Calculated properties

According to PBE, B1 scandium monophosphide (12 GPa) (remark: without LO-TO splitting) has an ω_max(Γ) of 366 cm^-1.

According to PBEsol+D3(BJ), SnC2O6 (space group C222) (remark: doubtful) has a hole conductivity effective mass (directional harmonic mean) of 2.526 m_0.

According to PBEsol, Sr2ZrRuO6 (space group I4/m) (under biaxial strain of -2.4% in the (100) plane, other dimensions fixed) has a net magnetic moment μ of 0.2 μB/atom.

At the PBE+U level, hexagonal zinc monoselenide shows a lowest zone-center optical phonon frequency (negative if imaginary) of 51.89 cm^-1.